amorphous InGaZnO4, In atom (neighbours O at 2.04, 2.12, 2.12, 2.14 and 2.29 Å; nearest metal Zn at 2.97 Å; 4.86 Å from the defect) at an O vacancy (charge +1; the missing O was bonded to 3 In and 1 Ga; nearest metals In at 2.1 Å, In at 2.3 Å, Ga at 2.3 Å, In at 2.5 Å and Ga at 3.4 Å)
functional: HSE06 on r2SCAN geometries
remark: not checked against measurements; a learned potential made the glass; it may ionize in a larger cell; this method's Ga and In couplings were 30 to 70% too small in two measured radicals; the isotropic part lacks core polarization; this form is never the stable one in HSE06
isotropic hyperfine parameter a for In-115: 217 MHz
¹¹⁵In HFCC (smallest-magnitude principal component): 215 MHz
¹¹⁵In hyperfine coupling tensor principal component (intermediate in magnitude): 215 MHz
principal value of A(¹¹⁵In) with the largest magnitude: 220 MHz